First-principles data

[r2SCAN+rVV10] single Pt atom adsorbed on the pristine β-Si3N4(0001) surface (remark: this method missed its lab check on metal adatoms; the surface is metastable, as it has a lower form): adsorption energy from the free atom (negative if bound) = -5.592 eV